First-principles data

According to r2SCAN+rVV10, the reaction P-O + H2O → P-OH + H-O of one molecule with one P-O bond in phosphosilicate glass with one P to eight Si (modelled as Si32P4O74) (at one 1.54 Å bond picked as typical, with the attacked P bonded to 4 O, and the leaving O to 1 P and 1 Si at an angle of 157° to the bond, in the product) (remark: the glass is a bond-switching model) has a distance from the attacked P to the leaving O of 2.77 Å, a distance from the attacked P to the molecule's O of 1.56 Å, a distance from the molecule's O to the transferred H of 2.95 Å and a distance from the leaving O to the transferred H of 0.99 Å.
At the r2SCAN+rVV10 level, the reaction P-O + NH3 → P-NH2 + H-O of one molecule with one P-O bond in BPSG with an atomic ratio B:P:Si = 3:2:14 (modeled as Si28B6P4O75) (molecule still unreacted next to one typical bond of 1.56 Å, first shell of 4 O around the attacked P and 1 P + 1 Si around the departing O, whose bond angle is 151°) (remark: the glass is a bond-switching model) shows a distance from the attacked P to the leaving O of 1.56 Å, a distance from the attacked P to the molecule's N of 3.80 Å, a distance from the molecule's N to the transferred H of 1.02 Å and a distance from the leaving O to the transferred H of 2.84 Å.